Computed values

According to r2SCAN, an O atom (bonded to 2 In and 1 Zn; 2.90 Å from the defect) (the higher in coupling of 2 such) at an O vacancy (charge 0; the missing O was bonded to 1 In, 2 Ga and 1 Zn; nearest metals In at 1.2 Å, Ga at 1.7 Å, Ga at 2.3 Å, Zn at 2.6 Å and In at 3.6 Å) in InGaZnO₄ (amorphous, quench rate = 270 K/ps) (remark: such values missed their lab check; a learned potential made the glass) has a C_Q (e²qQ/h) of ¹⁷O of 6.17 MHz and an EFG tensor asymmetry of 0.60.